DFT results

When BeO₂Rb₂ (space group #72) is calculated with DFT (PBEsol), the static dielectric constant ε0 is 9.5.